DFT results

Compound; Symmetry; Theory; Density of states within about 0.2 eV of the Fermi level [states/eV per atom]
Y₃ScIn₄; P4/mmm, No. 123; rMS-RPBEl; 0.560